Task: estimate the B2GP-PLYP-D3(BJ)//ωB97X-D3(BJ) result for the dissociative attachment process e + CH$_2$ClBr → Br⁻ + CH$_2$Cl in the gas phase (remark: not checked against measurements).
Answer: thermodynamic energy threshold E$_{thr}$ at 0 K -0.60 eV

Q: What does PBE0-D3(BJ)//ωB97X-D3(BJ) give for the MoH$_2$Cl⁻ + Cl dissociation channel of electron attachment to an isolated MoH$_2$Cl$_2$ molecule (remark: not checked against measurements)?
A: The thermodynamic energy threshold E$_{thr}$ at 0 K is 2.03 eV.